{"compound": "reaction 4 Ti(CH3)Cl3(g) → Ti(s) + 3 TiCl4(g) + 4 CH3(g)", "method": "CCSD(T) with measured sublimation enthalpies", "reaction enthalpy at 298 K [eV]": 6.82}
{"compound": "reaction Cu(P(CH3)3)(acac)(g) + 2 [AlH(CH3)2]2(g) → CuAl(s) + Al(acac)(CH3)2(g) + 2 Al(CH3)3(g) + P(CH3)3(g) + 2 H2(g)", "system": "acac: acetylacetonate", "method": "CCSD(T) with measured sublimation enthalpies and rev-vdW-DF2's formation energy of the solid", "reaction enthalpy at 298 K [eV]": -1.29}
{"compound": "the reaction 2 Cu(hfac)(cod)(g) → Cu(s) + Cu(hfac)2(g) + 2 cod(g)", "system": "cod: 1,5-cyclooctadiene, hfac: hexafluoroacetylacetonate", "method": "ωB97M-V with measured sublimation enthalpies", "remark": "this method missed its lab check", "reaction enthalpy at 298 K [eV]": 0.76}
{"compound": "the reaction 5 TiI4(g) + 29/3 SiH3CH3(g) → Ti5Si3(s) + 20/3 SiI3CH3(g) + 13 H2(g) + 3 CH4(g)", "method": "ωB97M(2) with measured sublimation enthalpies and rev-vdW-DF2's formation energy of the solid", "remark": "the same calculation in ωB97M-V missed its lab check", "reaction enthalpy at 298 K [eV]": -1.06}
{"compound": "the reaction Ni(dmap)2(g) + 1/2 [Al(N(CH3)2)3]2(g) → Ni(s) + Al(N(CH3)2)2(dmap)(g) + Hdmap(g) + CH3NCH2(g)", "system": "Hdmap: 1-dimethylamino-2-propanol, dmap: 1-dimethylamino-2-propoxide", "method": "ωB97M-V with measured sublimation enthalpies", "remark": "this method missed its lab check", "reaction enthalpy at 298 K [eV]": -0.13}
{"compound": "the reaction 1/2 [ScCl3]2(g) + 12 Al(CH3)2Cl(g) → Al3Sc(s) + 6 Al(CH3)Cl2(g) + 3 AlCl(g) + 18 CH3(g)", "method": "ωB97M-V with measured sublimation enthalpies and rev-vdW-DF2's formation energy of the solid", "remark": "this method missed its lab check", "reaction enthalpy at 298 K [eV]": 37.08}
{"compound": "reaction MoBr4(g) + 3/2 Si2H6(g) → MoSi2(s) + SiBr4(g) + 9/2 H2(g)", "method": "CCSD(T) with measured sublimation enthalpies and rev-vdW-DF2's formation energy of the solid", "reaction enthalpy at 298 K [eV]": -5.35}
{"compound": "reaction 2 Co(iPr-amd)2(g) + SiHCl3(g) + H2(g) → Co2Si(s) + 3 HiPr-amd(g) + CH3CH(CH3)NCCH2(g) + CH3CN(g) + 1/2 C2H4(g) + 3 HCl(g)", "system": "HiPr-amd: N,N'-diisopropylacetamidine, iPr-amd: N,N'-diisopropylacetamidinate", "method": "ωB97M-V with measured sublimation enthalpies and rev-vdW-DF2's formation energy of the solid", "remark": "this method missed its lab check", "reaction enthalpy at 298 K [eV]": 2.05}
{"compound": "the reaction WF6(g) + 6 Al(CH3)3(g) → W(s) + 6 Al(CH3)2F(g) + 3 C2H6(g)", "method": "ωB97M(2) with measured sublimation enthalpies", "remark": "the same calculation in ωB97M-V missed its lab check", "reaction enthalpy at 298 K [eV]": -7.93}
{"compound": "reaction Ir(hfac)(CO)2(g) + 1/2 N2H4(g) → Ir(s) + 2 CF3CHO(g) + HCN(g) + 2 CO(g)", "system": "hfac: hexafluoroacetylacetonate", "method": "CCSD(T) with measured sublimation enthalpies", "reaction enthalpy at 298 K [eV]": 2.16}
{"compound": "reaction Ni(iPr-amd)2(g) + 2 SiH4(g) → NiSi2(s) + 2 CH3CH(CH3)NCHCH3(g) + 2 CH3CHCH2(g) + H2(g) + 2 NH3(g)", "system": "iPr-amd: N,N'-diisopropylacetamidinate", "method": "ωB97M(2) with measured sublimation enthalpies and rev-vdW-DF2's formation energy of the solid", "remark": "the same calculation in ωB97M-V missed its lab check", "reaction enthalpy at 298 K [eV]": -1.49}
{"compound": "the reaction Ti(C6H6)2(g) + 2 SiH4(g) → TiSi2(s) + C6H6(g) + 3 C2H4(g) + H2(g)", "method": "ωB97M(2) with measured sublimation enthalpies and rev-vdW-DF2's formation energy of the solid", "remark": "the same calculation in ωB97M-V missed its lab check", "reaction enthalpy at 298 K [eV]": -1.29}
{"compound": "reaction Rh(EtCp)(CO)2(g) + 2 CH3OH(g) → Rh(s) + EtCpH(g) + 1/20 cyclo[C(CHCH3)CHCHCHCH](g) + 2 CO2(g) + 33/20 CH4(g)", "system": "EtCpH: 1-ethylcyclopentadiene", "method": "ωB97M(2) with measured sublimation enthalpies", "remark": "the same calculation in ωB97M-V missed its lab check", "reaction enthalpy at 298 K [eV]": -1.84}
{"compound": "the reaction 2 Ni(iPr-dad)2(g) + 3 [Al(CH3)2Cl]2(g) → Ni2Al3(s) + 3/2 AlCl3(g) + 3/2 AlCl(g) + 12 CH3CCH(g) + 8 HCN(g) + 22 H2(g)", "system": "iPr-dad: 1,4-diisopropyl-1,4-diazabutadiene", "method": "ωB97M-V with measured sublimation enthalpies and rev-vdW-DF2's formation energy of the solid", "remark": "this method missed its lab check", "reaction enthalpy at 298 K [eV]": 42.10}
{"compound": "net deposition reaction 5MoI₄(g) + 8SiH₃CH₃(g) = Mo₅Si₃(s) + 5SiI₄(g) + 8H₂(g) + 8CH₄(g)", "method": "ωB97M-V with measured sublimation enthalpies and rev-vdW-DF2's formation energy of the solid", "remark": "this method missed its lab check", "reaction enthalpy at 298 K [eV]": -19.17}
{"compound": "the reaction Ni(CH2CHCH2)Cp(g) + 5 AlH3(N(CH3)3)(g) → NiAl3(s) + AlH2(CH2CHCH2)(g) + AlCp(g) + 5 N(CH3)3(g) + 13/2 H2(g)", "method": "ωB97M(2) with measured sublimation enthalpies and rev-vdW-DF2's formation energy of the solid", "remark": "the same calculation in ωB97M-V missed its lab check", "reaction enthalpy at 298 K [eV]": 1.42}
{"compound": "reaction WOCl₄(g) + 7 SiHCl₃(g) → WSi₂(s) + 4 SiCl₄(g) + SiCl₃OH(g) + 6 HCl(g)", "method": "CCSD(T) with measured sublimation enthalpies and rev-vdW-DF2's formation energy of the solid", "reaction enthalpy at 298 K [eV]": -0.12}
{"compound": "reaction Ru(hfac)2(CO)2(g) + 4 N2H4(g) → Ru(s) + 6 HCN(g) + 6 CO(g) + N2(g) + 12 HF(g)", "system": "hfac: hexafluoroacetylacetonate", "method": "ωB97M-V with measured sublimation enthalpies", "remark": "this method missed its lab check", "reaction enthalpy at 298 K [eV]": 1.70}
{"compound": "the reaction Co(Me-amd)2(g) + Si2H6(g) → CoSi2(s) + 2 CH3CHNCH3(g) + 2 HCN(g) + 4 H2(g)", "system": "Me-amd: N,N'-dimethylacetamidinate", "method": "ωB97M-V with measured sublimation enthalpies and rev-vdW-DF2's formation energy of the solid", "remark": "this method missed its lab check", "reaction enthalpy at 298 K [eV]": 0.14}
{"compound": "reaction 5 Al(CH3CH(CH2)CH3)3(g) + TiI4(g) → TiAl(s) + 4 Al(CH3CH(CH2)CH3)2I(g) + 7 CH3C(CH2)CH3(g) + 7/2 H2(g)", "method": "ωB97M-V with measured sublimation enthalpies and rev-vdW-DF2's formation energy of the solid", "remark": "this method missed its lab check", "reaction enthalpy at 298 K [eV]": 2.61}
{"compound": "reaction Co(CO)3(NO)(g) + O3(g) → Co(s) + 3 CO2(g) + NO(g)", "method": "ωB97M(2) with measured sublimation enthalpies", "remark": "the same calculation in ωB97M-V missed its lab check", "reaction enthalpy at 298 K [eV]": -6.30}
{"compound": "reaction MoCp2Cl2(g) + 4 Zn(C2H5)2(g) → Mo(s) + 2 Zn(C2H5)Cl(g) + 2 Zn(g) + 2 CpH(g) + 6 C2H4(g) + 2 H2(g)", "method": "ωB97M-V with measured sublimation enthalpies", "remark": "this method missed its lab check", "reaction enthalpy at 298 K [eV]": 3.98}
{"compound": "reaction Ru(acac)2(CO)2(g) + 4 Al(CH3)2Cl(g) + 2 H2(g) → RuAl2(s) + 2 Al(CH3)Cl2(g) + CH3CCC(CH3)O(g) + CH3CHO(g) + CH3CCH(g) + 2 CO(g) + 6 CH3(g) + 2 H2O(g)", "system": "acac: acetylacetonate", "method": "CCSD(T) with measured sublimation enthalpies and rev-vdW-DF2's formation energy of the solid", "reaction enthalpy at 298 K [eV]": 12.92}
{"compound": "reaction 3 Al(CH3CH(CH2)CH3)3(g) + Ni(CH2CHCH2)2(g) → NiAl(s) + 2 Al(CH3CH(CH2)CH3)2(CH2CHCH2)(g) + 5 CH3C(CH2)CH3(g) + 5/2 H2(g)", "method": "ωB97M(2) with measured sublimation enthalpies and rev-vdW-DF2's formation energy of the solid", "remark": "the same calculation in ωB97M-V missed its lab check", "reaction enthalpy at 298 K [eV]": 2.54}